Within PBEsol ΔSCF on r2SCAN+rVV10 geometries, a surface Mo atom (bonded to 2 O and 9 Mo, and to N of the adsorbate; 1.1 Å below the adsorbate-free surface's top heavy atom) beside adsorbed atomic N on Mo(110), with half a layer of O in threefold hollows (2×1) (coverage 0.89 per nm²) is found to have a core-level Mo 3d5/2 binding energy (from the Fermi level, calibrated to one measured line) of 228.25 eV and a core-level Mo 3d5/2 binding-energy shift (relative to the substrate's own line) of 0.36 eV.

the decomposition of adsorbed CH3OH to adsorbed CH2OH and adsorbed H on the nitrogen-terminated (10-11) face of ε-TaN was studied in rev-vdW-DF2 (remark: not checked against measurements), where its reaction energy (each species adsorbed separately) equals -0.66 eV.

Within RPBE//rev-vdW-DF2, the reaction Al(C2H5)2(MeCp)* → Al(C2H5)(MeCp)* + C2H5* on Al/Sc-terminated Al3Sc(111) is found to have an activation barrier from the adsorbed reactant of 0.60 eV and an energy of the transition state relative to the gas-phase reactant of 0.68 eV.

Zr5Sn3 (P63/mcm) (structure optimized with r2SCAN) was studied in HSE06, where its product ρλ of resistivity and mean free path (constant mean free path, along a) equals 37.1 ×10⁻¹⁶ Ω m², its product ρλ of resistivity and mean free path (constant mean free path, along c) equals 22.4 ×10⁻¹⁶ Ω m² and its product ρλ of resistivity and mean free path (constant mean free path, from the conductivity's mean over directions) equals 30.4 ×10⁻¹⁶ Ω m².

perovskite SrTiO3 with 4 Ca for Sr in 8 formula units (one quasi-random cell, (001) film at 0% biaxial strain, space group Pm) was studied in LDA (remark: not checked against measurements; the perovskite cell's tilts and polarity may come from its cation order; for one orientation of the dopants), where its strain energy relative to the stress-free cell equals 2.7 meV per formula unit.

the gas-phase dissociative electron attachment e⁻ + SiH3(dmp) → SiH3⁻ + dmp (dmp: 3-dimethylaminopropyl) was studied in B2GP-PLYP-D3(BJ)//ωB97X-D3(BJ) (remark: not checked against measurements), where its thermochemical threshold energy at 0 K equals 2.36 eV.

one W atom on free-standing monolayer 1H-MoTe2 with two Te vacancies, one in each face and as close as they can be was studied in HSE06+rVV10 on r2SCAN+rVV10 geometries (remark: not checked against measurements; the top is a crossing of two electronic states; leaving the opening costs more), where its barrier to pass through the sheet from where it lands equals 1.01 eV.

gaseous Co(CO)(NO)(SMe2)⁻ (doublet, anion of: carbonyl(dimethyl sulfide)(nitrosyl)cobalt) was studied in ωB97X-D3(BJ), where its Hirshfeld spin population on the nitrosyl ligand equals 1.47 and its Hirshfeld spin population on the dimethyl sulfide ligand equals 0.05.

Within ωB97X-D3(BJ), gaseous Si(OCH3)2(CH2CH2CH3)(cyclo[NSiH2NHSiH2]) is found to have a dipole moment of 0.58 D.

an unsupported 2-cation-layer (100) slab cleaved from ferroelectric o-Hf0.5Zr0.5O2 (Pca21) (Ps along c, interleaved Hf and Zr atomic layers, double-sided H2O adsorption, 2 per side per 26 Å² cell) was studied in r2SCAN+rVV10 (remark: not checked against measurements), where its mean bond length in cation layer 1 (counted from the polarization's positive face) equals 2.133 Å and its mean bond length in cation layer 2 (counted from the polarization's positive face) equals 2.131 Å.

Hg(Ga) in wurtzite gallium nitride (lowest-energy configuration for each charge state) was studied in r²SCAN (remark: not checked against measurements), where its transition level above valence band (+1/0) equals 0.04 eV, its pressure coefficient of the transition level's height above the valence band (+1/0) equals -1 meV/GPa and its pressure coefficient of the transition level's depth below the conduction band (+1/0) equals 36 meV/GPa.

The Va(Si)-B(Si) associate in diamond cubic silicon (Fd-3m) (net spin moment: 1 μB for charge 0, 2 μB for charge -1) was studied in r²SCAN (remark: the spin is unsure; the carrier changes its orbital on the way; such barriers missed their lab check, and real ones can be far lower), where its Marcus capture barrier (electron capture at charge 0) equals 0.02 eV and its Marcus capture barrier (hole capture at charge -1) equals 0.19 eV.